First-principles data

Within r²SCAN, CaAg2Zn10 (Fmmm) is found to have a reflectance (450 nm) of 70 %, a reflectance (550 nm) of 74 %, a reflectance (633 nm) of 78 % and a reflectance (650 nm) of 78 %.